## isolated slab with 3 metal-atom layers built from bulk ferroelectric Pca21 Hf$_{0.5}$Zr$_{0.5}$O$_{2}$ in the (010) orientation, polar axis c, Hf and Zr in alternate planes, bare
HSE06 on r2SCAN+rVV10 geometries results
remark: this method missed its lab check; it may have no barrier to the lower form; only metastable; the k-mesh can miss a band edge
ionisation energy (from the bulk band edge, face with the higher vacuum level): 8.63 eV
ionisation energy (from the bulk band edge, face with the lower vacuum level): 8.52 eV

## threefold-coordinated Si atom (two Si neighbors, one Ge neighbor, one dangling bond) near the interface of nitrided SiO$_{2}$ on Si$_{0.75}$Ge$_{0.25}$(110) strained to the in-plane lattice constant of Si, 0.7 Å into the Si0.75Ge0.25 from interface 1
HSE results
remark: one site in one model; this method missed its lab check
isotropic Si-29 hyperfine coupling of the atom with the most spin (charge state 0): -276.5 MHz

## amorphous HfO2 with 6.7 OH per nm², reaction O-H* + IMe → O* and (IMe·H)* (IMe = 1,3-dimethylimidazol-2-ylidene), 1.19 nm² cell, gas at 10 Pa
transition-state theory on optB88-vdW//r2SCAN+rVV10 results
remark: r2SCAN+rVV10 missed its lab check on sticking probabilities; no saddle was found; one patch of a glass that a learned potential made; the product can fall back, so it assumes a further step that takes 1 s
log10 of the net rate per site in s⁻¹, ignoring competing reactions (150 °C): -1.2
log10 of the net rate per site in s⁻¹, ignoring competing reactions (250 °C): -0.9
log10 of the net rate per site in s⁻¹, ignoring competing reactions (350 °C): -1.3
log10 of the net rate per site in s⁻¹, ignoring competing reactions (450 °C): -2.9

## an N vacancy with added O near the interface of Al2O3 on GaN(0001), 1.5 Å into the GaN from interface 1, the Ga face, (0001), of GaN against Al2O3
HISS results
remark: one site in one model; a metastable level in HSE06; the same calculation in HSE06 missed its lab check
transition level above valence band of GaN (0/-1): 3.42 eV

## gaseous Mo(NtBu)(NMe2)2, name: (tert-butylimido)bis(dimethylamido)molybdenum
PBE0-D3(BJ)//ωB97X-D3(BJ) results
remark: a ground state's spin is unsure
electronic energy of the triplet relative to the singlet: -0.02 eV

## an isolated pair of neutral He and V atoms, lowest electronic state found
scalar-relativistic r2SCAN results
energy of the next electron configuration found above the lowest (0.4 Å apart): 0.53 eV
energy of the next electron configuration found above the lowest (0.45 Å apart): 0.29 eV
energy of the next electron configuration found above the lowest (0.5 Å apart): 0.02 eV
energy of the next electron configuration found above the lowest (0.6 Å apart): 0.11 eV
energy of the next electron configuration found above the lowest (0.7 Å apart): 0.47 eV
energy of the next electron configuration found above the lowest (0.8 Å apart): 0.56 eV

## gas-phase reaction Sb(NMe2)3 → Sb(NMe2)2 + NMe2
PBE0-D3(BJ) results
Sb-N distance to the leaving ligand in the reactant: 2.039 Å
total Wiberg-Mayer bond order to the leaving ligand: 0.80
relaxed force constant of the bond that breaks: 249 N/m
Bader charge on the leaving ligand in the reactant: -0.53 e
electronic dissociation energy to unrelaxed fragments: 254 kJ/mol

## gaseous Ru(dmbd)⁻, doublet, anion of: (2,3-dimethylbutadiene)ruthenium
ωB97X-D3(BJ) results
Hirshfeld charge on the Ru atom: -0.31 e
Hirshfeld charge on the 2,3-dimethylbutadiene ligand: -0.68 e
Hirshfeld spin population on the Ru atom: 0.91
Hirshfeld spin population on the 2,3-dimethylbutadiene ligand: 0.09

## gaseous CuCp(N2), name: (cyclopentadienyl)(dinitrogen)copper
binary-encounter-Bethe (BEB) theory on Hartree-Fock orbitals with an ωB97M-V threshold results
remark: not checked against measurements; Hartree-Fock's electronic state may differ from DFT's
total electron-impact ionization cross section at 50 eV: 14.0 Å²
total electron-impact ionization cross section at 70 eV: 15.4 Å²
total electron-impact ionization cross section at 100 eV: 15.6 Å²
total electron-impact ionization cross section at 200 eV: 13.4 Å²
total electron-impact ionization cross section at 500 eV: 8.54 Å²
total electron-impact ionization cross section at 1000 eV: 5.39 Å²

## gaseous GeH3(SiH3)⁻, doublet, anion of: (silyl)germane
ωB97X-D3(BJ) results
remark: the ion is at best metastable
largest H-Ge-Si angle: 140 degrees

## wurtzite AlN alloyed with Dy at 25% of the cation sites, stress-free, one quasi-random Al36Dy12N48 cell, single domain
r2SCAN+rVV10 results
remark: this method missed its lab check
piezoelectric constant d33: 11.1 pm/V
piezoelectric constant d31: -4.9 pm/V
piezoelectric constant d15: -4.7 pm/V
piezoelectric constant d33,f of a clamped film (along c): 6.80 pm/V

## H_i near the SiO$_{2}$/Si(001) interface in model 2, 0.1 Å into the Si from interface 2, bonded to 2 Si at charge +1, bonded to 1 Si at charge -1
r²SCAN results
remark: one site in one model; the same calculation in HSE06 missed its lab check
transition level above valence band of Si (+1/0): 0.34 eV

## unsupported (001) nanosheet comprising 6 cationic layers of m-ZrO$_{2}$ (P21/c), with 2 HCl taken up on each face per 27 Å² cell
PBEsol on r2SCAN+rVV10 geometries results
remark: not checked against measurements
surface energy (mean of both faces, relative to the crystal and free HCl at 0 K): -0.17 J/m2
energy relative to the bulk monoclinic (P21/c) phase and free HCl at 0 K: -47.5 meV per cation
energy change from the bare film (per HCl taken up, negative if favorable): -1.438 eV

## sinoite (Si$_{2}$N$_{2}$O), H–H defect pair (H$_{i}$–H$_{i}$), charge +1, spin 1/2, about C1 symmetry, nucleus: N with 3 Si at 1.72 to 1.73 Å, 2.46 Å from the atom with the most spin
r2SCAN on HSE06 geometries results
remark: this charge is never the stable one; in a test radical the isotropic part was over 25% off the all-electron value
isotropic ¹⁴N hyperfine coupling a: 9.50 MHz
axial ¹⁴N hyperfine coupling b (A∥ = a + 2b): 3.28 MHz

## gaseous SiF4(thf), name: tetrafluoro(tetrahydrofuran)silicon
r2SCAN-D4//ωB97X-D3(BJ) results
remark: not checked against measurements; the ion is at best metastable
anion vertical detachment energy (the anion is in loosely held pieces): 2.67 eV

## tin-doped tetragonal-phase HfO$_{2}$ (P42/nmc), doping level 6.25% of cation sites, clamped to the polar phase's (111) plane at +2% biaxial strain, in its own lowest orientation, one quasi-random Hf30Sn2O64 cell
r2SCAN+rVV10 results
remark: the tetragonal cell is distorted, and is tetragonal only on average
effective coordination number of Sn: 5.8
mean bond length of Sn: 2.057 Å
effective coordination number of Hf: 6.4
mean bond length of Hf: 2.125 Å
effective coordination number of O: 3.2
mean bond length of O: 2.123 Å